First-principles data

At the PBEsol level, tetragonal Fe₃SnCd₂ (P4/mmm, tetragonal) shows a volumetric mass density of 9.219 g/cc, a mean nearest-neighbour (NN) spacing of 2.690 Å, a lattice parameter a of 3.034 Å, a cell length c of 9.998 Å and an average nearest-neighbor distance at the 12-coordinate Sn site of 2.769 Å.